Simulation summary

Calculations on the recoil ejection of SiCl3 from the surface of H-passivated Si(111) (initially one H per top-layer Si) with HCl added at a coverage of 3.5 nm⁻² (single 3.779 eV recoil event, entire SiCl₃ fragment knocked perpendicularly away from the surface, initially held by 1 Si–Si bond with its Si atom 1.10 Å lower than the highest atom, lateral cell area 1.15 nm², 0 K) with r²SCAN molecular dynamics yield a sum of the sphere-projected local magnetic moments on the SiCl₃ at 22.79 fs of 0.00 μ_B, a sum of the sphere-projected local magnetic moments on the SiCl₃ at 49.19 fs of 0.00 μ_B, a sum of the sphere-projected local magnetic moments on the SiCl₃ at 82.19 fs of 0.00 μ_B and a sum of the sphere-projected local magnetic moments on the SiCl₃ at 137.19 fs of 0.00 μ_B.